Compound, Case, Theory, Remark, Isotropic part of the ¹¹⁵In hyperfine tensor [MHz], Principal ¹¹⁵In hyperfine coupling constant of least magnitude [MHz], ¹¹⁵In hyperfine coupling tensor principal component (intermediate in magnitude) [MHz], Largest-magnitude eigenvalue of the In-115 hyperfine matrix [MHz]
"InGaZnO₄ (amorphous, low density, 5.53 g/cm³)", "In atom (neighbours O at 2.02, 2.03, 2.05, 2.21 and 2.44 Å; nearest metal Ga at 3.14 Å; 4.86 Å from the defect) at an O vacancy (charge +1; the missing O was bonded to 2 In and 2 Ga; nearest metals Ga at 1.9 Å, In at 2.1 Å, Ga at 2.5 Å, In at 2.6 Å and Ga at 3.4 Å)", HSE06 on r2SCAN geometries, not checked against measurements; a learned potential made the glass; this method's Ga and In couplings were 30 to 70% too small in two measured radicals; the isotropic part lacks core polarization; this form is never the stable one in HSE06, 119, 116, 116, 125